Calculated properties

## HN(CH3)2 adsorbed on Co/Si-terminated CoSi2(110)
rev-vdW-DF2 results
shortest adsorbate-to-substrate N–Co bond distance: 2.11 Å
carbon–nitrogen bond length in the adsorbate: 1.48 Å

## NH3/Co(0001), clean surface, non-dissociative adsorption, θ = 1.19 nm⁻²
rev-vdW-DF2 results
shortest N(adsorbate)-Co(surface) bond length: 2.08 Å